Tellurium substituting for iodine in a sheet of RhClI$_2$ (1 in 16) was studied in N12, where its calculated electronic gap between occupied and empty levels equals 0.403 eV.

Within DFT-HSE06, Ge substituting for S (site 1 of 2) in 4H-ZnS in P63mc (1 in 16) is found to have a calculated electronic gap between occupied and empty levels of 0.000 eV.

Within DFT-HSE06, elpasolite Rb$_2$NaErF$_6$ is found to have a calculated electronic gap between occupied and empty levels of 6.427 eV and a highest spin moment of any atom of 2.950 μ_B.

Within DFT-HSE06, cesium substituting for strontium in trigonal SrRu$_2$O$_6$ in P$\bar{3}$1m, No. 162 (25% Cs) is found to have a calculated electronic gap between occupied and empty levels of 0.000 eV.

Neutral interstitial copper in monoclinic stannous chloride in C2/m, No. 12 (27-atom cell) was studied in r²SCAN+rVV10, where its calculated electronic gap between occupied and empty levels equals 0.391 eV.

A neutral iron self-interstitial in orthorhombic Na$_2$FeSe$_2$ in Ibam, No. 72 (30-atom cell) was studied in vdW-DF2 (remark: not the ground state; doubtful: the cells may differ in a second way, such as a distortion that only some of them made, so their differences needn't come from the stated change), where its calculated electronic gap between occupied and empty levels equals 0.093 eV.

Within mBJ, arsenic substituting for nitrogen (site 2 of 2) in phenacite-type germanium nitride (1 in 24) is found to have a calculated electronic gap between occupied and empty levels of 1.549 eV.

Within DFT-r2SCAN, a neutral vacancy on the germanium sublattice in orthorhombic Hf$_2$SnGeO$_8$ in Pmmm, No. 47 (48-atom cell) is found to have a calculated electronic gap between occupied and empty levels of 0.742 eV.

W substituting for Nb in NbAs2 in C2/m (1 in 16) was studied in DFT-HSE06, where its calculated electronic gap between occupied and empty levels equals 0.000 eV.

Within DFT-PBEsol, a neutral arsenic antisite on the indium site (site 2 of 4) in orthorhombic In$_7$P$_3$As$_4$ in Imm2, No. 44 (28-atom cell) is found to have a calculated electronic gap between occupied and empty levels of 0.000 eV.

Within GFN1-xTB (tight binding), triclinic SnGe$_6$ in P$\bar{1}$, No. 2 is found to have a calculated electronic gap between occupied and empty levels of 0.000 eV.

Within DFT (LDA), nitrogen substituting for oxygen (site 3 of 6) in monoclinic CsAuI$_4$O$_{12}$ in C2, No. 5 (8.33% N) is found to have a calculated electronic gap between occupied and empty levels of 0.738 eV.

Within DFT-PBEsol, a neutral tin self-interstitial in rhombohedral HfSn$_3$S$_7$Se in R3m, No. 160 (24-atom cell) is found to have a calculated electronic gap between occupied and empty levels of 0.000 eV.

Within DFT (LDA), monoclinic HfZrTiPd$_2$Ni$_2$As$_4$ in Pm, No. 6 is found to have a calculated electronic gap between occupied and empty levels of 0.000 eV.

Within vdW-DF3-opt1, a neutral tellurium antisite on the selenium site in orthorhombic Pb$_2$SeTe in Pmmn, No. 59 (32-atom cell) is found to have a calculated electronic gap between occupied and empty levels of 0.019 eV.

Within HSE06+D3(BJ), a neutral vacancy on the bromine sublattice (2-fold site) in monoclinic tellurium tetrabromide in C2/c, No. 15 (30-atom cell) is found to have a calculated electronic gap between occupied and empty levels of 1.340 eV, a net μ$_{spin}$ per cell of 1 μ_B and a highest spin moment of any atom of 0.328 μ_B.

Within DFT-PBEsol, Re substituting for Hf in HfGeO4 in I41/a (1 in 10) is found to have a calculated electronic gap between occupied and empty levels of 0.863 eV.

Antimony substituting for silicon (site 6 of 6) in monoclinic Si$_8$CGe$_7$ in Cm, No. 8 (1 in 24) was studied in DFT (LDA), where its calculated electronic gap between occupied and empty levels equals 0.000 eV.

Within DFT-PBEsol, a neutral vacancy on the arsenic sublattice (site 1 of 3) in monoclinic In$_5$GaAs$_3$Sb$_3$ in Cm, No. 8 (36-atom cell) is found to have a calculated electronic gap between occupied and empty levels of 0.000 eV.

Nickel substituting for platinum in rhombohedral PtN$_2$O$_2$ in R$\bar{3}$m, No. 166 (1 in 7) was studied in DFT-HSE06, where its calculated electronic gap between occupied and empty levels equals 2.046 eV.

Pb substituting for In (site 6 of 6) in In8P3As5 in Cm (1 in 16) was studied in r²SCAN+rVV10, where its calculated electronic gap between occupied and empty levels equals 0.000 eV.

Within DFT-r2SCAN, a neutral Pd vacancy (4-fold site) in AgPd2AuO4 in P2/m (24-atom cell) is found to have a calculated electronic gap between occupied and empty levels of 0.000 eV.

Within DFT (LDA), neutral interstitial lithium in trigonal Zr$_2$Sn$_2$PtS$_{10}$ in P$\bar{3}$m1, No. 164 (45-atom cell) is found to have a calculated electronic gap between occupied and empty levels of 0.000 eV.

rhombohedral barium bismuthate was studied in SG4, where its calculated electronic gap between occupied and empty levels equals 0.198 eV.

Within DFT-HSE06, europium substituting for gallium in hexagonal gallium nitride (1 in 18) is found to have a calculated electronic gap between occupied and empty levels of 2.685 eV, a net μ$_{spin}$ per cell of 6 μ_B and a highest spin moment of any atom of 5.951 μ_B.

Rh substituting for Fe in LiLa2FeO6 in R-3 (1 in 4) was studied in DFT-HSE06 (remark: not the ground state), where its calculated electronic gap between occupied and empty levels equals 1.518 eV, its net μ$_{spin}$ per cell equals 11 μ_B and its highest spin moment of any atom equals 2.719 μ_B.

A neutral arsenic antisite on the antimony site (site 4 of 4) in monoclinic In$_8$PAs$_3$Sb$_4$ in Pm, No. 6 (32-atom cell) was studied in B3LYP, where its calculated electronic gap between occupied and empty levels equals 0.186 eV.

Within AM05, a neutral gallium antisite on the indium site (site 1 of 2) in monoclinic In$_2$GaAs$_3$ in P2$_1$, No. 4 (24-atom cell) (remark: doubtful: the k-points may have missed a band edge, or a crossing of bands) is found to have a calculated electronic gap between occupied and empty levels of 0.084 eV.

Within DD-RSH-CAM, Br substituting for Cl (2-fold site) in H8CdCuO4Cl4 in P-1 (1 in 12) is found to have a calculated electronic gap between occupied and empty levels of 6.346 eV, a net μ$_{spin}$ per cell of 3 μ_B and a highest spin moment of any atom of 0.884 μ_B.

Within vdW-DF2, Ba2GaAsO in P-1 is found to have a calculated electronic gap between occupied and empty levels of 0.109 eV.

Within DFT-PBEsol, selenium substituting for tellurium (site 3 of 7) in monoclinic Cd$_5$Hg$_2$Te$_7$ in Cm, No. 8 (1 in 21) is found to have a calculated electronic gap between occupied and empty levels of 0.052 eV.

A nanosheet of In2SSeTe was studied in DFT-HSE06, where its calculated electronic gap between occupied and empty levels equals 0.055 eV.